DFT (r2SCAN) gives WN2 (space group Fd-3m, cubic) an optical dielectric constant calculated with r2SCAN of 8.64.
DFT (r2SCAN) gives CaMg8Zn3Te12 (space group P1) an optical dielectric constant calculated with r2SCAN of 5.48.
DFT (r2SCAN) gives KTlO (space group C2/m) an optical dielectric constant calculated with r2SCAN of 4.70.
DFT (r2SCAN) predicts that Al4SbAs3 (space group P-43m, cubic) has an optical dielectric constant calculated with r2SCAN of 8.80.
DFT (r2SCAN) gives ZrNbO4F (space group P2221, orthorhombic) an optical dielectric constant calculated with r2SCAN of 4.27.
DFT (r2SCAN) predicts that PbMg3Ga8Sn4N16 (space group I-4m2) has an optical dielectric constant calculated with r2SCAN of 7.14.
DFT (r2SCAN) predicts that Ba16SbP7O24N8 (space group Cm, monoclinic) has an optical dielectric constant calculated with r2SCAN of 3.66.
DFT (r2SCAN) predicts that Zn2SnGeP4 (space group I-4, tetragonal) has an optical dielectric constant calculated with r2SCAN of 10.56.
DFT (r2SCAN) gives barium tetragermanate-type BaSi4O9 (space group P321, trigonal) an optical dielectric constant calculated with r2SCAN of 2.86.
DFT (r2SCAN) gives B4C (space group Cm, monoclinic) an optical dielectric constant calculated with r2SCAN of 6.78.
DFT (r2SCAN) predicts that zinc-blende BAs has an optical dielectric constant calculated with r2SCAN of 9.30.
DFT (r2SCAN) gives Ca2H3Br (space group P-3m1, trigonal) an optical dielectric constant calculated with r2SCAN of 4.38.
DFT (r2SCAN) predicts that SrZrN2 (space group R-3m, rhombohedral) has an optical dielectric constant calculated with r2SCAN of 9.07.
DFT (r2SCAN) gives Pb6GeO8 (space group P63mc, hexagonal) an optical dielectric constant calculated with r2SCAN of 4.50.
DFT (r2SCAN) gives CNSF5 (space group Pnma, orthorhombic) an optical dielectric constant calculated with r2SCAN of 2.01.
DFT (r2SCAN) predicts that argyrodite Cu8SiS6 has an optical dielectric constant calculated with r2SCAN of 9.29.
DFT (r2SCAN) gives La12Ga20O47Se (space group P1) an optical dielectric constant calculated with r2SCAN of 4.10.
DFT (r2SCAN) predicts that ZnTe (space group P6422) has an optical dielectric constant calculated with r2SCAN of 10.86. Experimentally, ZnTe (zincblende, F-43m) has an electronic permittivity of 7.3.
DFT (r2SCAN) predicts that LiGeSbSe3 (space group P21/c, monoclinic) has an optical dielectric constant calculated with r2SCAN of 17.44.
DFT (r2SCAN) gives Al5Sb3Te3 (space group Pmm2, orthorhombic) an optical dielectric constant calculated with r2SCAN of 8.49.
DFT (r2SCAN) predicts that CdBeTe2 (space group I-42d, tetragonal) has an optical dielectric constant calculated with r2SCAN of 7.35.
DFT (r2SCAN) gives ScSb15O24 (space group Pm, monoclinic) an optical dielectric constant calculated with r2SCAN of 4.76.
DFT (r2SCAN) gives BaCu2Te2 (space group Pnma, orthorhombic) an optical dielectric constant calculated with r2SCAN of 10.45.
DFT (r2SCAN) gives PdGeS3 (space group C2/m, monoclinic) an optical dielectric constant calculated with r2SCAN of 7.20.
DFT (r2SCAN) gives LaGaOS2 (space group Pbcm, orthorhombic) an optical dielectric constant calculated with r2SCAN of 6.25.
DFT (r2SCAN) gives Cu2B2Se3S (space group C2, monoclinic) an optical dielectric constant calculated with r2SCAN of 8.61.
DFT (r2SCAN) predicts that LiV3O8 (space group P21/m) has an optical dielectric constant calculated with r2SCAN of 4.46.
DFT (r2SCAN) gives Rb2Cu2ZrS4 (space group C2/m, monoclinic) an optical dielectric constant calculated with r2SCAN of 7.16.
DFT (r2SCAN) gives AgZnGaS3 (space group I-42d) an optical dielectric constant calculated with r2SCAN of 6.02.
DFT (r2SCAN) predicts that HgGa2Se2 (space group R-3m, rhombohedral) has an optical dielectric constant calculated with r2SCAN of 7.23.
DFT (r2SCAN) gives MgHgTe2 (space group I-42d) an optical dielectric constant calculated with r2SCAN of 7.67.
DFT (r2SCAN) predicts that SnSi2O6 (space group C2/c, monoclinic) has an optical dielectric constant calculated with r2SCAN of 2.92.